Simulation summary

| Crystal | Case | Theory | Remark | Electron affinity χ [eV] |
|---|---|---|---|---|
| GaTe | sheet, +0.75% uniaxial strain along a shortest lattice vector | GGA-PBEsol | - | 3.9 |
| InTeI | sheet, +3% uniaxial strain along a shortest lattice vector, other dimensions held | RPBE | - | 4.2 |
| As | sheet, +1% uniaxial strain in its plane, at right angles to a shortest lattice vector | GGA-PBEsol | - | 3.9 |
| HfTiS4 | sheet, on the lattice of HfTiSe4 | DFT-LDA | - | 5.9 |
| ordered AlSe0.5S0.5 | sheet | HSE06@PBE | doubtful | 3.7 |
| ZrTiSnSe6 | sheet | GGA-PBE | - | 5.3 |
| ordered GaSe0.5S0.5 | sheet | GGA-PBE | doubtful | 3.9 |
| platinum diselenide (PtSe2) | sheet | GGA-PBEsol | - | 4.4 |